When AlCl3 adsorbed on α-cristobalite SiO2(101) with 4.9 OCH3 per nm² (coverage 0.61 per nm², reacted: split into AlCl2 (on O) and CH3Cl (with CH3 from the surface, unbound), 1 Al-Cl bond opened) is calculated with RPBE-D3//r²SCAN+rVV10 (remark: not checked against measurements; counts from the monomer, though the vapour can be largely dimers; other products may be lower), the reactive adsorption energy from the gas (negative if exothermic) is -1.41 eV.